[RPBE] zinc blende gallium bismuthide, (110) face: vacuum work function = 4.08 eV
[r2SCAN] orthorhombic Nb6Mo5Os (space group Immm, #71), (123) face: vacuum work function = 4.47 eV
[r2SCAN] tetragonal Nd2PtO4 (space group I4/mmm, #139), (103) face: vacuum work function = 5.09 eV
[r2SCAN] hexagonal TbPt2Cu3 (space group P6/mmm, #191), (11-21) face: vacuum work function = 4.24 eV
[r²SCAN+rVV10] C49 HfSi2 (space group Cmcm), (021) surface: vacuum work function = 4.86 eV; vs experiment: HfSi2 (Cmcm): work function = 4.51 eV (298 K)
[PBEsol] rhombohedral Ti2VMo2 (space group R-3m, #166), (0001) face: vacuum work function = 3.60 eV
[r2SCAN] orthorhombic Sc5Te3 (space group Pnma, #62), (021) face: vacuum work function = 3.36 eV
[r2SCAN] Co2VAl (space group Fm-3m), (110) surface: vacuum work function = 4.78 eV
[r2SCAN] Dy3U2Ru4 (space group C2/m), (10-1) surface: vacuum work function = 2.85 eV
[r2SCAN] cubic MgCo (space group Fd-3m, #227), (111) face: vacuum work function = 3.40 eV
[r2SCAN] trigonal Fe7Co2 (space group P-3m1, #164), (01-12) face: vacuum work function = 4.37 eV
[r2SCAN] tetragonal Ti6CN2 (space group P42/mnm, #136), (103) face: vacuum work function = 2.93 eV
[r²SCAN+rVV10] tetragonal Zr5TaSi4 (space group P4/m, #83), (120) face: vacuum work function = 4.25 eV
[r²SCAN+rVV10] orthorhombic Zr3AlO (space group Cmcm, #63), (130) face: vacuum work function = 3.86 eV
[r2SCAN] Hf2Ti3Ga4 (space group P21/c), (10-2) surface: vacuum work function = 4.10 eV
[r2SCAN] orthorhombic Hf3CuO (space group Cmcm, #63), (001) face: vacuum work function = 3.20 eV
[r2SCAN] 2H Cu3Al martensite, (001) face: vacuum work function = 4.77 eV
[r2SCAN] Y2AgCd (space group P4/mmm), (110) surface: vacuum work function = 3.51 eV
[r2SCAN] Ca5Rh14B10 (space group Fmmm), (013) surface: vacuum work function = 3.64 eV
[r2SCAN] monoclinic Mo4O11, (101) face: vacuum work function = 5.92 eV
[r²SCAN+rVV10] trigonal HfZr2N3 (space group P-3m1, #164), (10-11) face: vacuum work function = 3.09 eV
[r2SCAN] cubic MgPdSn (space group F-43m, #216), (110) face: vacuum work function = 4.17 eV
[r2SCAN] TbDy2Pd (space group Pnma), (010) surface: vacuum work function = 2.89 eV
[r2SCAN] tetragonal ThW2Si2C (space group P4/mmm, #123), (102) face: vacuum work function = 4.14 eV
[r2SCAN] orthorhombic Cu9Ag (space group Pmmm, #47), (111) face: vacuum work function = 4.59 eV
[r2SCAN] orthorhombic Au2Ge (space group Cmmm, #65), (110) face: vacuum work function = 4.83 eV
[r²SCAN+D4] rhombohedral Y4N3 (space group R-3m, #166), (01-18) face: vacuum work function = 2.36 eV
[r2SCAN] Zr4Ti3 (space group P63/m), (10-10) surface: vacuum work function = 3.19 eV
[r2SCAN] monoclinic ZnRuO4 (space group P2/c, #13), (010) face: vacuum work function = 6.47 eV
[r²SCAN+rVV10] orthorhombic AgSn2Se3 (space group Immm, #71), (123) face: vacuum work function = 4.75 eV
[r2SCAN] VIr3 (space group Pm-3m), (221) surface: vacuum work function = 4.86 eV
[r2SCAN] K2AuHg (space group P21/m), (20-1) surface: vacuum work function = 2.10 eV